Simulation summary

[PBEsol on HSE06 geometries] c-BN, carbon-vacancy pair (C_B–v_B), net charge -1, electron spin 1/2, roughly Cs local symmetry: summed spin population Σρ(B) = 0.02 electrons, summed spin population Σρ(C) = 0.00 electrons, summed spin population Σρ(N) = 0.98 electrons